Calculated properties

Calculations on a Sn dopant on a Ge site (Sn<sub>Ge</sub>) (6-fold site) in hexagonal ZrRh<sub>6</sub>Ge<sub>4</sub> in P-6m2, hexagonal (25% Sn doping) with optB88-vdW yield a density of states N(E) averaged over approximately E<sub>F</sub> ± 0.4 eV of 0.480 states/eV per atom.

With r2SCAN+SOC, we obtain for Ti10Ga6C in P-31m a density of states N(E) averaged over approximately E<sub>F</sub> ± 0.4 eV of 0.841 states/eV per atom.